| Compound | Symmetry | Case | observed | Theory | Result |
|---|---|---|---|---|---|
| Y2B4C | Pbam | - | - | r2SCAN meta-GGA | B0 167 GPa |
| monoclinic GaY3Te2 | C2/m, No. 12 | - | - | r2SCAN+rVV10 | mean surface energy of the equilibrium morphology 0.78 J/m2; Wulff area ratio A_{hkl}/A_total for the dominant form 64 %; equilibrium morphology flatness 1.003; crystal elongation from the Wulff construction 1; formation energy E_f of 5 nm NPs -1.138 eV atom⁻¹ |
| Ni3Si2O5(OH)4 | P31m | - | - | the spin-polarised Bethe-Salpeter equation (on G0W0's levels from HSE06) | lowest d–d excitation energy from the Bethe–Salpeter equation 0.62 eV |
| SrY2Se4 | Pnma | - | density = 5 g/cm³ (CaFe2O4 type, X-ray density) | HSE06 hybrid DFT | calculated minimum direct band gap 2.26 eV; calculated band gap with SOC 2.18 eV; crystallographic density Dx 4.96 g/cm3; decomposition energy (negative if stable) -20 meV per atom |
| BaZr5O11 | P21/c | - | - | r2SCAN meta-GGA | calculated energy band gap 4.8 eV |
| hexagonal Sn3CuTi5 | P63/mcm, No. 193 | - | - | r2SCAN meta-GGA | calculated energy band gap 0.0 eV |
| rhombohedral tricalcium uranate (Ca3UO6) | R-3, No. 148 | - | - | HSE06 hybrid DFT | calculated minimum direct band gap 4.24 eV; crystallographic density Dx 4.96 g/cm3; decomposition energy (negative if stable) -48 meV per atom |
| orthorhombic Zn3HgSe4 | Pmn21, No. 31 | copper replacing zinc | - | the study of a defect (r2SCAN+rVV10, against HSE06's band edges, with one trapped carrier's self-interaction removed) | defect formation energy for a midgap Fermi level, minimized over the allowed atomic chemical potentials 0.25 eV; formation energy of the defect on its preferred site (Fermi level at midgap, most favourable chemical potentials) 0.24 eV |